| Formula | Space group | System | expt. | Method | Lattice constant a [Å] | Lattice constant c [Å] | Density [g/cm³] | Mean distance to the nearest neighbour [Å] | Shortest distance from O to its first shell of neighbours [Å] | Longest distance from O to its first shell of neighbours [Å] |
|---|---|---|---|---|---|---|---|---|---|---|
| bismuth ferrite | #160 | at 8 GPa | BiFeO3 (R3c) at ambient pressure: density = 8.31 g/cm³ (polycrystal, pycnometer) | GGA-PBEsol | 5.325 | 6.669 | 9.515 | 1.965 | 1.880 | 1.921 |